Calculated properties

compound, system, theory, remark, result
a-SiO2 slab with a surface OH concentration of 4.1 per nm², "reaction O-H* + SiH2(NHtBu)2 → O-SiH(NHtBu)2* + H2 (first ligand exchange), slab area 1.45 nm² per cell", r2SCAN+rVV10, not checked against measurements; one patch of a glass that a learned potential made, "reactant adsorption energy (negative if bound) -1.32 eV; final-state energy with the by-product desorbed, referenced to the isolated reactants -1.96 eV; energy of the separated products relative to the separated reactants for the best site identified -2.17 eV; reaction energy ΔE_r before product desorption, referenced to the separated reactants -2.04 eV; desorption energy E_des of the gaseous product 0.07 eV"
"bare Si(100), with buckled dimers (p(2×2))", "etch step COF2(g) → COF (on 2 Si) + F (on 1 Si) (COF2 breaking its C-F bond), 1.18 nm² cell", RPBE//r2SCAN+rVV10, not checked against measurements, adsorption energy before reaction (negative if bound) -0.77 eV; reaction energy from the separated reactants to the product -2.33 eV
H-terminated Si0.5Ge0.5(100)-(2×1) surface with one H per dimer atom, "etch step (*Si)GeF3 + HF(g) → *SiH + GeF4(g) (HF breaking the last Ge-Si back bond; once the site has reacted with 2 HF), one Ge at the site coordinated before the step to F at 1.72, 1.74 and 1.74 Å and Si at 2.39 Å, 1.22 nm² simulation cell", ωB97M-V//r2SCAN+rVV10 with a CCSD(T) cluster correction, not checked against measurements; one random arrangement of the alloy, "adsorption energy before reaction (negative if bound) -0.35 eV; energy change of reaction, separated reactants to products after desorption 0.19 eV; ΔE from separated reactants to adsorbed products, prior to desorption -0.14 eV; desorption energy (E_des) of the gas-phase product 0.33 eV"
2×1-reconstructed clean Ge(001), "reaction SiH3Cl(g) → SiH2Cl* + H* (dissociative adsorption) at neighbouring atoms of two dimers in one row (bare Ge and bare Ge), periodic surface cell, 2.56 nm²", HSE06-D3(BJ)//r2SCAN+rVV10, not checked against measurements, adsorption energy before reaction (negative if bound) -0.54 eV; reaction energy relative to the separated reactants -1.43 eV